{"formula": "Rb2HgPdF6", "sg": "I4/m", "xc": "r²SCAN", "largest atom-resolved magnetic moment [Bohr magnetons]": 1.33, "net magnetization [T]": 0.00, "min(E_non-FM) − EFM [meV per magnetic atom]": -51}
{"formula": "Mn2CrCl6", "sg": "Pnnm", "xc": "r2SCAN+U+rVV10", "ΔHf [eV atom⁻¹]": -1.52}
{"formula": "CeNH", "sg": "P4/nmm", "xc": "the RPA on formation and cohesion (on PBE's orbitals)", "formation energy in the random phase approximation [eV atom⁻¹]": -1.03}
{"formula": "KNdTe2", "sg": "Fd-3m", "xc": "PBE", "D_calc [g/cm3]": 4.82, "decomposition energy (negative if stable) [meV atom⁻¹]": 17}
{"formula": "HgTa2O6", "sg": "Cmc2_1", "xc": "PBE", "D_calc [g/cm3]": 9.19, "decomposition energy (negative if stable) [meV atom⁻¹]": 49, "atomisation energy per atom [eV atom⁻¹]": 6.14}
{"formula": "KTlBr2", "sg": "R-3m", "xc": "r2SCAN+rVV10", "bulk elastic modulus [GPa]": 20}
{"formula": "Ni2Ga2S5", "sg": "P-3m1", "xc": "r2SCAN+rVV10", "V/N [A^3/atom]": 18.1}
{"formula": "NaCuZnS2", "sg": "P21/m", "xc": "HSEsol", "magnetization M [μB/atom]": 0.00}